Computed values

Zr5CN4 (C2/m); DFT-LDA (remark: doubtful: it includes the strain energy of another functional's geometry); formation energy: -2.16 eV/atom
half-Heusler ZrCoBi; SevenNet-0 (machine-learned potential); formation energy: -0.40 eV/atom
Nb2WCrN2 (P4mm); PET-OMat-S (machine-learned potential); formation energy: -0.68 eV/atom
KHgCl3 (Pm-3m); PET-OMAD-S (machine-learned potential); formation energy: -1.15 eV/atom [experimental value: KHgCl3 (phase not stated): formation enthalpy = -671.1 kJ/mol]
Ru3Rh (Pmm2); PET-OMat-S (machine-learned potential); formation energy: 0.01 eV/atom
B20 cobalt monosilicide (P2_13); DFT-LDA; formation energy: -0.65 eV/atom [experimental value: formation enthalpy = -100 kJ/mol (298 K)]
PbRu2HfO6 (P4/mmm); GGA-PBEsol; formation energy: -1.23 eV/atom
CdZnS2 (Cm); PET-OMat-S (machine-learned potential); formation energy: -0.72 eV/atom
Ge3Si2C3 (P3m1); PET-OMat-S (machine-learned potential); formation energy: 0.39 eV/atom
NiPtAgAl (F-43m); GGA-PBEsol; formation energy: -0.33 eV/atom
TiNb3O8 (Immm); GGA-PBE (remark: doubtful: it includes the strain energy of another functional's geometry); formation energy: -2.65 eV/atom
FeMnGe (P63/mmc); PET-OMat-S (machine-learned potential); formation energy: -0.07 eV/atom
zirconium germanate (Cmmm); GGA-PBEsol (remark: doubtful: it includes the strain energy of another functional's geometry); formation energy: -2.53 eV/atom
AlIn3N4 (Pmm2); MACE-MPA-0 (machine-learned potential) (remark: doubtful: it includes the strain energy of another functional's geometry); formation energy: 0.09 eV/atom
LaAuTi2O6 (P4/mmm); GGA-PBE; formation energy: -2.59 eV/atom
ZnSiBi2 (P3m1); PET-MAD-S 1.6 (machine-learned potential); formation energy: 0.22 eV/atom
LaMnGe2O7 (Cmme); PBE+U; formation energy: -2.54 eV/atom
ReSSe (P-3m1); MACE-MPA-0 (machine-learned potential) (remark: doubtful: it includes the strain energy of another functional's geometry); formation energy: -0.18 eV/atom
PbGeO3 (R3c); GGA-PBE; formation energy: -1.30 eV/atom
Nb5B2Si (I4/mcm); GGA-PBEsol; formation energy: -0.72 eV/atom
AlGa3Sb3As (Cm); PBE+D3(BJ) (remark: doubtful: it includes the strain energy of another functional's geometry); formation energy: -0.15 eV/atom
NaLiY2Te4 (Cm); SevenNet-l3i5 (machine-learned potential); formation energy: -1.29 eV/atom
Ge2Ga2Se5 (P-3m1); rev-vdW-DF2; formation energy: -0.35 eV/atom
18R-zinc sulfide; GGA-PBE; formation energy: -0.80 eV/atom [experimental value: ZnS (zinc blende, F-43m): formation enthalpy = -49.2 kcal/mol, or -1.07 eV/atom (298 K)]